We ran DFT-r2SCAN on O vacancy decorated with 2 F atoms near the amorphous HfO2/amorphous InGa3Zn2O8 interface (in the amorphous InGa3Zn2O8, 1.4 Å away from interface 1) (remark: one site in one model; includes a wider rearrangement of the stack; a lower state of another sort isn't counted; a lower structure may be missing; not checked against measurements) and found that its interstitial-F binding energy (positive if bound) relative to 2 separate F_i 5.4 Å into amorphous InGa3Zn2O8, Fermi energy at the a-InGa3Zn2O8 VBM is 1.10 eV.
We ran DFT-r2SCAN on an O atom (bonded to 1 In and 2 Ga; 2.65 Å from the defect) at interstitial H (charge -1; as a hydroxyl; nearest metals Ga at 2.3 Å, Ga at 2.6 Å, In at 2.6 Å, In at 2.9 Å and Ga at 3.1 Å) in amorphous indium-gallium oxide (1:1 In:Ga) (remark: such values missed their lab check; a learned potential made the glass; metals trap two of the electrons, and in HSE06 such forms are almost never as stable as charge +1; includes a lasting rearrangement of the glass) and found that its nuclear quadrupole coupling constant C_Q of ¹⁷O is 5.00 MHz and its asymmetry parameter η of the electric field gradient tensor is 0.45.
When the elementary step BH2OC(CF3)(CHC(CF3)(O))* → BHOC(CF3)(CHC(CF3)(O))* + H* over the Ru(0001) slab is calculated with harmonic transition-state theory on r²SCAN+rVV10//rev-vdW-DF2 (remark: the same calculation in rev-vdW-DF2 missed its lab check on barriers; a lower, chelated state may have been missed; DFT didn't follow the whole path), the log10 of the rate constant of the forward reaction in s⁻¹ at 200 °C is 11.7, the log10 of the rate constant of the forward reaction in s⁻¹ at 300 °C is 11.9 and the log10 of the rate constant of the forward reaction in s⁻¹ at 400 °C is 12.0.
We ran DD-PBE0 on H_i in a-In-Si-Zn-O (In:Si:Zn = 3:1:2) (structure 3, 145 atoms per cell, EF = EC, μ = ½E(H2)) (remark: a learned potential made the glass; not checked against measurements) and found that its E_form (q = +1, most stable site) is -0.49 eV, its formation energy of the charge -1 defect at its most stable site, with only hydrides counted in the -1 state is -0.26 eV and its formation energy of a hydroxyl with two nearby trapped electrons at the most stable site in charge state -1 is -0.71 eV.
We ran DFT-HSE06 on the B_Mg-B_Mg complex in MgO (charge -1, spin 1/2, about C2v symmetry, nucleus: O with 1 B at 1.44 Å and 4 Mg at 1.97 to 2.23 Å, 1.44 Å from the atom with the most spin, mean of 2 alike) and found that its ¹⁷O principal hyperfine coupling constant (smallest in magnitude) is 3.84 MHz, its oxygen-17 hyperfine interaction tensor eigenvalue with the middle absolute value is 4.68 MHz, its largest-magnitude principal value of the ¹⁷O hyperfine tensor is -17.6 MHz and its core-polarization contribution to the ¹⁷O isotropic hyperfine coupling constant is 4.70 MHz.
When a Cl atom (bonded to Ti of the surface; one of 2 alike) of the adsorbed product of the step TiCl3* → TiCl2* + Cl* (earlier: TiCl4 dissociates at its bond to Cl) on clean TiN(100) slab (adsorbate coverage of 0.86 per nm²) is calculated with PBEsol ΔSCF on r²SCAN+rVV10 geometries (remark: its lab check passed, but had no case like this; the product may have lower forms), the Cl 2p3/2 binding energy (referenced to the Fermi level, calibrated to one measured line) is 197.91 eV.
We ran r²SCAN+rVV10 on the etch step XeF2(g) → F (held as an anion, near the surface but with no covalent bond to it) + F (on 3 Mo) + Xe (near the surface, with no covalent bond to it) (XeF2 breaking its Xe-F bond) on monolayer MoS2 with a top-layer S vacancy fraction of 1/16 (periodic slab with a lateral area of 1.40 nm²) and found that its dipole change Δμ per cell along the outward surface normal (adsorbed-product state minus starting surface) is -1.03 e Å.
When hexagonal Hf (P6_3/mmc, #194) (pure shear stress on the (0001) plane in the [1-100] direction) is calculated with DFT-r2SCAN, the Hf–Hf distance for the most elongated Hf–Hf neighbor pair under 0% shear strain is 3.121 Å, the Hf–Hf distance for the most elongated Hf–Hf neighbor pair under 1.4% shear strain is 3.142 Å, the Hf–Hf distance for the most elongated Hf–Hf neighbor pair under 3.5% shear strain is 3.176 Å, the Hf–Hf distance for the most elongated Hf–Hf neighbor pair under 7% shear strain is 3.239 Å, the Hf–Hf distance for the most elongated Hf–Hf neighbor pair under 10.5% shear strain is 3.309 Å and the Hf–Hf distance for the most elongated Hf–Hf neighbor pair under 12.2% shear strain is 3.360 Å.
We ran LAK with a full core hole on r²SCAN geometries on an O atom (neighbours Ga at 1.93 Å (which has 4 O), Zn at 1.97 Å (4 O), Zn at 1.99 Å (3 O), In at 2.16 Å (5 O); 2.54 Å from the defect) at an O vacancy (charge +2; the missing O was bonded to 1 Ga and 3 Zn; nearest metals Zn at 2.0 Å, Zn at 2.5 Å, Zn at 2.8 Å, Zn at 2.8 Å and Ga at 3.0 Å) in a-InGaZnO (In:Ga:Zn = 1:3:6) (remark: such values missed their lab check; a learned potential made the glass; includes a lasting rearrangement of the glass) and found that its O K-edge NEXAFS onset shift referenced to the same atom without the defect is -0.02 eV and its defect-induced shift of the same atom's O K-edge absorption centroid is -0.20 eV.
When the Cl_O-H_i complex in baddeleyite (ZrO2) (S = 1/2 center of charge -1 and roughly C1 symmetry, on the O site coordinated by 3 Zr at 2.09 Å on average) is calculated with DD-PBE0 on HSE06 geometries, the total spin population on the Cl atoms is 0.02 electrons, the total spin population on the H atoms is 0.01 electrons, the total spin population on the O atoms is 0.26 electrons and the total spin population on the Zr atoms is 0.71 electrons.
We ran DFT-r2SCAN on a Zn atom (bonded to 4 O; 3.94 Å from the defect) at an O vacancy with one H 4.0 Å away (charge -1; as H on metal; the missing O was bonded to 2 In and 2 Zn; the metals nearest to the vacant site are Ga at 1.6 Å, In at 1.6 Å, Zn at 2.1 Å, Ga at 3.2 Å and Zn at 3.4 Å) in amorphous In-Ga-Zn oxide (In:Ga:Zn = 3:1:1) (remark: such values missed their lab check; a learned potential made the glass; it may ionize in a larger cell; metals trap two of the electrons, and in HSE06 such forms are almost never as stable as charge +1; the sign means little, as η is near 1) and found that its ⁶⁷Zn NQCC (C_Q) is -12.4 MHz and its asymmetry parameter η of the electric field gradient tensor is 0.99.
We ran DFT-PBEsol on palladium as a solute on the (110) face of cubic Mo (Im-3m, #229) (unreconstructed vicinal (5 4 -1) surface, steps along [1-11], terrace width 11.5 Å, one Pd per 8.1 Å of step length, Pd adatom attached to the step) (remark: converged only to about 0.04 eV) and found that its work-function shift Δφ with respect to the clean surface is 0.02 eV.